Computed values

At the r2SCAN+U+rVV10 level, CaMn5Cl12 in C2/m shows an other spins edge below the valence band top of 0.02 eV and an other spins edge above the conduction band bottom of 0.17 eV. At the r2SCAN+U level, CuNi2IrO6 (copper nickel iridium oxide) in P1, triclinic shows an other spins edge below the valence band top of 0.06 eV and an other spins edge above the conduction band bottom of 1.00 eV. According to r2SCAN+rVV10, C2H10CeCl3O3 in P-1, triclinic has an other spins edge below the valence band top of 2.62 eV and an other spins edge above the conduction band bottom of 0.85 eV. At the r2SCAN level, Cs3Ba(AsO4)2 in C2/m, monoclinic shows an other spins edge below the valence band top of 0.08 eV and an other spins edge above the conduction band bottom of 3.54 eV. At the r2SCAN+U level, SrCa7Mn5Ti3O22 in P1, triclinic shows an other spins edge below the valence band top of 0.13 eV and an other spins edge above the conduction band bottom of 0.50 eV. According to r2SCAN, Sm7VO4Se8 in Pbam, orthorhombic has an other spins edge below the valence band top of 0.73 eV and an other spins edge above the conduction band bottom of 0.50 eV. At the r2SCAN level, Ac2InCrS6 (actinium indium chromium sulfide) in P21/c, monoclinic shows an other spins edge below the valence band top of 0.02 eV and an other spins edge above the conduction band bottom of 0.60 eV. At the r2SCAN+U level, K2BaUF8 in I-4m2 shows an other spins edge below the valence band top of 3.20 eV and an other spins edge above the conduction band bottom of 1.08 eV. According to r2SCAN, Li2NpPuN4 in I-4m2 has an other spins edge below the valence band top of 0.81 eV and an other spins edge above the conduction band bottom of 0.92 eV. At the r2SCAN+U level, Mg2Ti4O9 (magnesium titanium oxide) in P-3c1, trigonal shows an other spins edge below the valence band top of 3.43 eV and an other spins edge above the conduction band bottom of 0.29 eV. At the r2SCAN+U level, Fe5Si3O12 in Cc, monoclinic shows an other spins edge below the valence band top of 0.05 eV and an other spins edge above the conduction band bottom of 0.05 eV. According to r2SCAN+U, Cs2Mg3NpF12 in R-3m has an other spins edge below the valence band top of 1.06 eV and an other spins edge above the conduction band bottom of 0.34 eV. According to r2SCAN+U, KCoB4O6F3 in P21/c, monoclinic has an other spins edge below the valence band top of 0.24 eV and an other spins edge above the conduction band bottom of 2.06 eV. According to r2SCAN+U+rVV10, KLi2TiCl6 (potassium lithium titanium chloride) in P-1, triclinic has an other spins edge below the valence band top of 1.78 eV and an other spins edge above the conduction band bottom of 0.64 eV. According to r2SCAN+U, Fr3WF7 (francium tungsten fluoride) in P4/mbm, tetragonal has an other spins edge below the valence band top of 1.49 eV and an other spins edge above the conduction band bottom of 0.96 eV. At the r2SCAN+U level, Na2UMoO6 (sodium uranium molybdenum oxide) in P21/c, monoclinic shows an other spins edge below the valence band top of 2.03 eV and an other spins edge above the conduction band bottom of 0.33 eV. At the r2SCAN+U level, Ag3UCl2F6 in C2/m, monoclinic shows an other spins edge below the valence band top of 0.00 eV and an other spins edge above the conduction band bottom of 0.06 eV. According to r2SCAN, C-type ytterbium sesquioxide has an other spins edge below the valence band top of 0.14 eV and an other spins edge above the conduction band bottom of 0.18 eV. According to r2SCAN+U, Na3GdMn3O3(AsO4)3 in P63/m, hexagonal has an other spins edge below the valence band top of 1.43 eV and an other spins edge above the conduction band bottom of 1.39 eV. According to r2SCAN+U+rVV10, FeUCl6 (iron uranium chloride) in C2/m, monoclinic has an other spins edge below the valence band top of 1.38 eV and an other spins edge above the conduction band bottom of 0.91 eV. According to r2SCAN+rVV10, Cs4CeAc3S8 (cesium cerium actinium sulfide) in R-3m, rhombohedral has an other spins edge below the valence band top of 1.92 eV and an other spins edge above the conduction band bottom of 0.04 eV. At the r2SCAN level, Ba2MnNpS6 (barium manganese neptunium sulfide) in C2/m, monoclinic shows an other spins edge below the valence band top of 0.24 eV and an other spins edge above the conduction band bottom of 1.12 eV. At the r2SCAN+U level, LaCeBr5 in P21/m shows an other spins edge below the valence band top of 3.16 eV and an other spins edge above the conduction band bottom of 0.08 eV. At the r2SCAN+rVV10 level, Na3CrPu2Te6 in C2/m shows an other spins edge below the valence band top of 0.81 eV and an other spins edge above the conduction band bottom of 1.22 eV.